La4Ir3 (I-43d) was studied in r2SCAN+rVV10, where its density equals 10.56 g/cm3, its energy above the convex hull of competing phases equals -3 meV per atom, its E_coh equals 6.39 eV atom⁻¹ and its Fermi-level density of states equals 0.66 per eV per atom. Within DFT (PBEsol), BaThCuZnSi2 (P3m1) is found to have a density of 6.82 g/cm3, an energy above the convex hull of competing phases of 51 meV per atom and a Fermi-level density of states of 0.80 per eV per atom.